Within HISS, Li2CdSnTe2Se2 (Fmm2) (remark: doubtful) is found to have an electron effective mass of 0.27 m_e.

Within DFT-PBEsol, Li2SiSe3 (Imm2) is found to have an electron effective mass of 0.39 m_e.

AgAlSiTe3Se (P1) was studied in TASK, where its electron effective mass equals 0.61 m_e.

Within DFT-PBEsol, YTaN2O (Ima2) is found to have an electron effective mass of 0.44 m_e.

Within BEEF-vdW, ordered NaMgSb0.5As0.5 (P4/nmm) (2 + 2 superlattice) is found to have an electron effective mass of 0.11 m_e.

Sc2PbSnO6 (R-3) was studied in DFT-PBEsol, where its electron effective mass equals 0.88 m_e.

Within DFT (r2SCAN), RbNa2AgO2 (Pnnm) is found to have an electron effective mass of 0.85 m_e.

Within TASK, NaGaSe2 (I-42d) is found to have an electron effective mass of 0.44 m_e.

Within TASK, ordered Ga0.6Al0.4As0.2P0.8 (Imm2) (remark: doubtful) is found to have an electron effective mass of 0.34 m_e.

SrCd3C4N8 (R-3m) was studied in WC, where its electron effective mass equals 0.60 m_e.

Sc2O2ClI (P4mm) was studied in DFT (r2SCAN), where its electron effective mass equals 3.76 m_e.

ordered Zn0.75Cd0.25S0.25Te0.75 (Cm) was studied in PBEsol+D3, where its electron effective mass equals 0.10 m_e.